Simulation summary

1. gaseous SnCl3(OEt): PBE0-D3(BJ) dipole moment 2.06 D, HOMO energy -8.65 eV, calculated HOMO-LUMO gap 5.97 eV, zero-point energy 194.0 kJ/mol, standard entropy at 298 K 442 J/(mol K), harmonic wavenumber of the strongest infrared band 1097 cm-1
2. α-Al2O3 in No. 167, silicon–vacancy pair moving on the aluminum sublattice, path: the lowest for long-range travel within one plane, charge -2: hybrid DFT (HSE06) (remark: not checked against measurements) lowest principal value of the saddle's elastic dipole less the ground state's orientation average (positive if it expands the crystal) -2.0 eV, middle principal value of the saddle's elastic dipole less the ground state's orientation average (positive if it expands the crystal) 10.1 eV, highest principal value of the saddle's elastic dipole less the ground state's orientation average (positive if it expands the crystal) 13.5 eV